{"compound": "Ti5ON4", "space_group": "Immm", "method": "DFT (r2SCAN)", "D_calc [g/cm3]": 5.43, "ΔE vs. competing phases [meV/atom]": 35, "E_coh [eV/atom]": 6.61, "DOS at the Fermi level [per eV per atom]": 0.50}
{"compound": "CaIn2P2", "space_group": "P63/mmc", "method": "strained cells' levels (r²SCAN, without spin-orbit coupling)", "CBM deformation potential E_def [eV]": 2.9}
{"compound": "BaZn2Sb2", "space_group": "Pnma", "system": "(101) surface", "method": "DFT (r2SCAN)", "IP [eV]": 3.42}
{"compound": "WRe3", "space_group": "P-6m2", "system": "(10-11) surface", "method": "DFT (r2SCAN)", "surface formation energy [J m-2]": 3.25}
{"compound": "trigonal ordered Mg₀.₈Cd₀.₂Se", "space_group": "P3m1", "method": "r²SCAN, an upper bound", "potential well depth ΔE of the polar state [meV/atom]": 64.6, "polarization switching barrier [meV/atom]": 64.6}
{"compound": "orthorhombic bismuth tantalate", "method": "HSE06 with independent particles", "Abbe value based on the HSE06 electronic structure": 26.5, "electronic contribution to the relative permittivity from HSE06 bands at the independent-particle level": 4.75}
{"compound": "triclinic MnGa(BO₃)₂", "space_group": "P1̄", "method": "r²SCAN+U", "cell volume per atom [Å3/atom]": 8.9}
{"compound": "PdSnS", "space_group": "P213", "method": "full matrix elements in PBEsol, on HSE06's bands", "remark": "not converged", "μp (full-matrix-element calculation) [cm² V⁻¹ s⁻¹]": 310}
{"compound": "B6As", "space_group": "R-3m", "system": "(02-21) surface", "method": "DFT (r2SCAN)", "remark": "may be polar", "surface formation energy [J m-2]": 2.73}
{"compound": "KCuZrS3", "space_group": "Cmcm", "method": "hybrid DFT (HSE06)", "cell volume per atom [Å3/atom]": 21.8}
{"compound": "hexagonal perovskite Ba₅Ta₄O₁₅", "method": "a fit to the RPA's screening (on r²SCAN's bands)", "inverse range of the dielectric screening [Å⁻¹]": 1.41}
{"compound": "orthorhombic ordered Mg₀.₅Zn₀.₅O", "space_group": "Pna2₁", "system": "temperature: 900, bands: hse06, carriers: electrons, doping: 19", "method": "AMSET without the carriers' screening of phonons (r²SCAN's bands fitted to HSE06's, with spin-orbit coupling)", "electron mobility at 900 K (AMSET) [cm² V⁻¹ s⁻¹]": 15, "AMSET-calculated n-type mobility at 900 K along the axis with the second-highest mobility [cm² V⁻¹ s⁻¹]": 15, "POP share of the total electron scattering rate at 900 K (pure crystal) [%]": 89, "Fröhlich scattering rate for electrons in the pristine material at 900 K [per ps]": 292.4, "μn from AMSET at 900 K and 10¹⁹ electrons/cm³ [cm² V⁻¹ s⁻¹]": 13, "n-type electrical conductivity from AMSET at a carrier density of 10¹⁹ cm⁻³ and T = 900 K [S/cm]": 21}